HSE predicts that O-deficient site (V_O) with 2 H added, close to the a-SiO2/a-InGaZnO4 interface (distance from interface 2 into the amorphous InGaZnO4: 0.7 Å) (remark: one site in one model; a lower structure may be missing; the passivant doesn't stay bonded at the defect; binding against interstitial H probably comes from the glass's unlike sites, not an attraction; includes a wider rearrangement of the stack; an unsure charge correction; its depth differs with its charge; not checked against measurements) has a H binding energy, positive when bound, referenced to 2 separate H_i 4.1 Å into a-SiO2, E_F at mid-gap of a-InGaZnO4 of 1.42 eV.